When 4-atom In cluster on H-passivated Si(111) with one H per surface Si atom is calculated with r2SCAN+rVV10 (remark: this method missed its lab check; reactions weren't searched for, so a lower one may exist), the relative energy of the surface-bond-cleaving geometry versus the lowest-lying intact geometry is -0.39 eV.